We ran LDA on NbMn₄Cd [F-43m, #216] (remark: doubtful) and found that its enthalpy of formation is 0.0 eV per atom.
We ran r²SCAN on CsRbKAt₃ [C2/m, #12] and found that its enthalpy of formation is -1.8 eV per atom.
We ran LDA on SrAg₂SiS₃Se [P1, #1] (remark: doubtful: it includes the strain energy of another functional's geometry) and found that its enthalpy of formation is -0.9 eV per atom.
When Y₂RuSi [P4/mmm, #123] is calculated with revTPSS, the enthalpy of formation is -0.5 eV per atom.
We ran PET-OMat-S (machine-learned potential) on NbSi₅C₆ [P3m1, #156] and found that its enthalpy of formation is -0.1 eV per atom.
When Ti3Ru [Pm-3n] is calculated with TPSS (remark: doubtful: it includes the strain energy of another functional's geometry), the enthalpy of formation is -0.3 eV per atom.
We ran r²SCAN on In₄N₃Sb [Pmm2, #25] and found that its enthalpy of formation is 0.1 eV per atom.
We ran r²SCAN on LaScO₃ [P6₃/mmc, #194] and found that its enthalpy of formation is -3.7 eV per atom.
When MgCdHgSe3 [Cm] is calculated with GGA-PBEsol, the enthalpy of formation is -0.6 eV per atom.
When WS₂O [P6/mmm, #191] is calculated with HSE, the enthalpy of formation is -0.7 eV per atom.
We ran optB88-vdW on Ca₂CuPt₃ [R-3m, #166] (remark: doubtful: it includes the strain energy of another functional's geometry) and found that its enthalpy of formation is -0.9 eV per atom.
When La₄Zn₄AsP₃ [Imm2, #44] is calculated with HSE, the enthalpy of formation is -1.0 eV per atom.
When Ge₃Se₄O₂ [P1, #1] is calculated with SevenNet-0 (machine-learned potential), the enthalpy of formation is -0.6 eV per atom.
We ran GGA-PBEsol on K₃RbGe₂As₄ [Cm, #8] and found that its enthalpy of formation is -0.4 eV per atom.
We ran r2SCAN+rVV10 on ZnBeSi2As4 [I-4] and found that its enthalpy of formation is -0.3 eV per atom.
When Hg₂Be₃S₄Se [R3m, #160] is calculated with PET-OMat-S (machine-learned potential), the enthalpy of formation is -0.5 eV per atom.
We ran r²SCAN on TaRuAs [F-43m] and found that its enthalpy of formation is -0.5 eV per atom.
When FeRu₃Al₄ [P4/mmm, #123] is calculated with SevenNet-0 (machine-learned potential), the enthalpy of formation is -0.6 eV per atom.
When Mg4Cd2Te3S3 [P1] is calculated with LDA (remark: doubtful: it includes the strain energy of another functional's geometry), the enthalpy of formation is -0.9 eV per atom.
We ran r2SCAN+rVV10 on Ti₅MoCo₄ [P4/mmm, #123] and found that its enthalpy of formation is -0.2 eV per atom.
We ran LDA on SrCa2Zn [P4mm] and found that its enthalpy of formation is -0.1 eV per atom.
We ran GGA-PBEsol on InAlBSb3 [Pmn21] and found that its enthalpy of formation is 0.2 eV per atom.
When LiFeF4 [Cmmm] is calculated with r2SCAN+rVV10, the enthalpy of formation is -2.8 eV per atom.
We ran rVV10 on ScAs₃Se₄Te₂ [Cm, #8] and found that its enthalpy of formation is -0.4 eV per atom.